DFT results

Q: What does HSE06@PBE give for the (11-20) As2 Be2 Mg1 surface (P-3m1, no. 164) (7.5 Å thick layer)?
A: The electron affinity is 3.39 eV.

Task: estimate the HSE06@PBE result for a sheet of Bi2 Se1 Te2 (R3m, no. 160) (2L) (remark: doubtful).
Answer: electron affinity 4.88 eV

Q: What does PBE0@PBE give for the (010) ordered Sn0.5Ge0.5O2 surface (P2_1/c, no. 14) (7.0 Å thick layer)?
A: The electron affinity is 5.87 eV.

Task: estimate the DFT (PBEsol) result for the (11-20) surface of NaBiS2 (R-3m) (4.0 Å film).
Answer: electron affinity 2.58 eV

Task: estimate the DFT (PBE) result for the (11-20) surface of Cd2SSe (P3m1) (6.4 Å film).
Answer: electron affinity 4.11 eV

Q: What does DFT (PBEsol) give for a sheet of WSSe (remark: doubtful)?
A: The electron affinity is 3.97 eV.

Task: estimate the DFT (PBE) result for the (11-20) surface of Al2PAs (R3m) (4.0 Å film).
Answer: electron affinity 3.73 eV

Q: What does PBE+D3(BJ) give for a sheet of O8 Sn7 Zn1 (Cm, no. 8) (2L) (remark: doubtful)?
A: The electron affinity is 3.54 eV.